MACE-MPA-0 (machine-learned potential) gives Si<sub>Ge</sub><sup>×</sup> (site 1 of 3) in triclinic ordered Ge<sub>0.75</sub>Si<sub>0.25</sub> in P-1 (germanium-rich, 32 atoms/cell) an energy of formation of 0.01 eV.

r2SCAN meta-GGA gives a (100) slab of monoclinic Pb<sub>6</sub>S<sub>3</sub>SeTe<sub>2</sub> in C2/m (t<sub>film</sub> = 13.2 Å) a calculated band gap of 1.21 eV.

PET-OMat-S (machine-learned potential) gives a (100) slab of orthorhombic Ga<sub>2</sub>AlSbAs<sub>2</sub> in Imm2 (t<sub>film</sub> = 4.1 Å) a surface formation energy of 0.45 J m-2.

r2SCAN meta-GGA predicts that V<sub>Bi</sub><sup>×</sup> in hexagonal BiTaN<sub>2</sub>S in P-6m2 (supercell of 30 atoms) has a mean outward relaxation of the nearest neighbours around the defect of 0.362 Å and a greatest distance moved by any host atom of 0.391 Å.

DFT (PBEsol) gives CsKAgSbCl6 in F-43m an electron effective mass m* of 0.35 m_0.

RPBE gives a (11-20) slab of CuPt-ordered GaP<sub>0.5</sub>As<sub>0.5</sub> in R3m (t<sub>film</sub> = 6.0 Å) (remark: doubtful: it includes the strain energy of another functional's geometry) a surface formation energy of 0.58 J m-2.

vdW-DF predicts that V<sub>Li</sub><sup>×</sup> (next to 6 Li and 4 N) in rhombohedral Li<sub>16</sub>Nb<sub>2</sub>N<sub>8</sub>O in R-3 (27-atom supercell, elemental reference states) has an energy of formation of 2.56 eV.

DFT (PBEsol) gives F<sub>N</sub> (next to 2 Hf and 4 Zr) in tetragonal ordered Hf<sub>0.5</sub>Zr<sub>0.5</sub>N in P4/mmm (substituted fraction x = 1/16) an energy of substitution of 0.77 eV.

r2SCAN meta-GGA gives a (100)-oriented surface of CaBeTiPb₂ in P4/nmm (thickness t = 6.7 Å) a density of states N(E) averaged over approximately E<sub>F</sub> ± 0.2 eV of 0.401 states/eV per atom, a spin polarization around the Fermi energy of -9.85 % and a maximum atom-resolved spin moment of 0.825 μB.

AM05 predicts that a (001) slab of orthorhombic CoPt in Pmma (t<sub>film</sub> = 13.7 Å) has a density of states N(E) averaged over approximately E<sub>F</sub> ± 0.2 eV of 1.188 states/eV per atom, a spin polarization around the Fermi energy of -64.98 % and a maximum atom-resolved spin moment of 1.919 μB.

HSE06@PBE predicts that the (001) surface of Na3HF2 in C2/m (6.3 Å film) has a calculated band gap of 4.94 eV.

DFT (PBEsol) gives a (0001) slab of hexagonal niobium disilicide (t<sub>film</sub> = 4.4 Å) an average nearest-neighbor distance of 2.542 Å, a slab thickness d between the centres of the outermost atoms of 2.323 Å and a minimum interatomic distance of 2.542 Å.

PBE+D3 gives Cu<sub>i</sub><sup>×</sup> in trigonal ordered In<sub>0.25</sub>Ga<sub>0.75</sub>Se<sub>0.25</sub>S<sub>0.75</sub> in P3m1 (32-atom supercell, elemental reference states) (remark: doubtful: it includes the strain energy of another functional's geometry) an energy of formation of 1.69 eV.

SevenNet-0 (machine-learned potential) predicts that rhombohedral Mg<sub>2</sub>HfSnO<sub>6</sub> in R3 has a compression modulus of 156 GPa.

r²SCAN+D3(BJ) gives Bi substituting for Ge in In2Ge2O7 in Fd-3m (1 in 8) (remark: doubtful: the moment doesn't fit the electron count, so bands are partly filled on this k-mesh) a total spin magnetic moment of the cell of 0.889 μB and a maximum atom-resolved spin moment of 0.164 μB.

PBE+D3(BJ) predicts that Cl<sub>S</sub> (site 1 of 7) in trigonal ordered WS<sub>1.75</sub>Se<sub>0.25</sub> in P3m1 (substituted fraction x = 1/28) (remark: doubtful) has a total spin magnetic moment of the cell of 0.240 μB and a maximum atom-resolved spin moment of 0.037 μB.

r2SCAN meta-GGA predicts that a neutral P vacancy (site 1 of 3) in Al2PAs in Pm (24-atom cell, from the pure elements) has an energy of formation of 4.60 eV.

DFT (PBE) gives Li<sub>i</sub><sup>×</sup> in ferroelectric lithium tantalate (40-atom supercell, elemental reference states) an energy of formation of -0.05 eV.

RPBE gives rhombohedral ordered NaTa<sub>0.5</sub>Nb<sub>0.5</sub>O<sub>3</sub> in R3 an electron effective mass m* of 0.62 m_0.

DFT (PBE) predicts that the (11-20) surface of Ga2AlAsSb2 in P3m1 (4.3 Å film) has an electron affinity (EA) of 3.75 eV.

HSE06 hybrid DFT predicts that a (110) slab of antifluorite magnesium silicide (t<sub>film</sub> = 9.0 Å) has a calculated band gap of 1.00 eV. Experimentally, bulk Mg2Si (cubic, Fm-3m) has a band gap of 0.77 eV.

CHGNet 0.3.0 (machine-learned potential) gives a (110) slab of rock salt chromium nitride in Fm-3m (t<sub>film</sub> = 7.2 Å) (remark: not the ground state) a surface formation energy of 0.78 J m-2.

RPBE gives the (110) surface of InN in F-43m (7.1 Å film) (remark: doubtful: it includes the strain energy of another functional's geometry) a surface formation energy of 1.10 J m-2.

SevenNet-l3i5 (machine-learned potential) predicts that a neutral Ge-on-Hf antisite in HfGeO4 in I41/a (24-atom cell, from the pure elements) has an energy of formation of 8.11 eV.